DFT results

compound & space group & case & method & remark & result & experimental value \\
\hline
ZrSnSe4 & P2/m & sheet, 1 layer & LDA & - & cleavage energy 0.3 J/m2 & - \\
Si$_4$C$_3$Ge & Pmm2 & neutral vacancy on the Ge sublattice, 32-atom cell, from the pure elements & GGA-PBEsol & - & defect formation energy 0.4 eV & - \\
W2Ta & P-3m1 & (10-10) surface, 3.9 Å film & EAM (force field) & - & surface energy 2.9 J/m2 & - \\
VWSi$_4$ (vanadium tungsten silicide) & Cmmm & (010)-oriented surface, 3.9 Å film & PBE+rVV10L & - & density of states within about 0.2 eV of the Fermi level 1.189 states/eV per atom & - \\
Li$_2$O (lithium oxide) & Fm-3m & (111)-oriented surface, 7.9 Å film & GGA-PBEsol & - & mean distance to the nearest neighbour 1.976 Å; distance between the film's outermost nuclei 6.545 Å; shortest distance between two atoms 1.969 Å & - \\
Mg$_2$CdZn$_3$O$_6$ (magnesium cadmium zinc oxide) & R3 & - & GGA-PBEsol & - & mean electron mass 0.20 m_e & - \\
Sb$_2$Te$_3$ & R-3m & freestanding sheet, 1 layer & HSE & - & electron affinity 4.1 eV & - \\
orthorhombic InS & - & - & HSE06@PBE & - & calculated band gap 1.5 eV & band gap = 1.9 eV (orthorhombic) \\
TaRu & R-3m & - & GGA-PBEsol & - & lattice constant a 2.914 Å; lattice constant c 12.84 Å; density 14.88 g/cm³; mean distance to the nearest neighbour 2.722 Å; shortest distance between two atoms 2.722 Å & TaRu (L1_0, P4/mmm): density = 14.83 g/cm³ \\
As1 Br1 Cd2 & #156 & neutral antisite As on the Cd sublattice (As$_{\mathrm{Cd}}$) (4-fold site), 36-atom cell, from the pure elements & SevenNet-l3i5 (machine-learned potential) & - & defect formation energy 0.4 eV & - \\
MoB4 & Immm & - & PW91 & - & density of states within about 0.2 eV of the Fermi level 0.084 states/eV per atom & - \\
Mo$_4$S$_5$Se$_3$ & P3m1 & Se-site Sb (site 3 of 3), 1 in 9 & LDA & doubtful & calculated widest gap near the Fermi level 0.367 eV & - \\